Calculated properties

## 4H-silicon carbide, complex of Sc at the Si position and As at the Si position, 4H polytype, charge +1, spin 1/2, on the hexagonal site of Si and the quasi-cubic site of Si, about Cs symmetry, nucleus: Si with 4 C at 1.86 to 1.88 Å, 1.86 Å from the atom with the most spin, mean of 2 alike
r2SCAN on HSE06 geometries results
remark: the isotropic part lacks core polarization
isotropic part of the ²⁹Si hyperfine tensor: 25.5 MHz
anisotropic ²⁹Si hyperfine constant b (A∥ = a + 2b): 0.87 MHz

## diamond cubic silicon (Fd-3m, no. 227), complex of a substitutional Se atom and a substitutional Au atom, charge 0, spin 1/2, about Cs symmetry, nucleus: Si with 4 Si at 2.32 to 2.36 Å, 3.84 Å from the atom with the most spin, mean of 2 alike
DD-PBE0 on HSE06 geometries results
remark: sensitive to the k-mesh; the isotropic part lacks core polarization
isotropic part of the ²⁹Si hyperfine tensor: -19.7 MHz
anisotropic ²⁹Si hyperfine constant b (A∥ = a + 2b): -2.56 MHz